Calculated properties

## rhombohedral K4Al14Sb9 (R3, rhombohedral)
r²SCAN results
total magnetic moment per atom: 0.00 μ_B/atom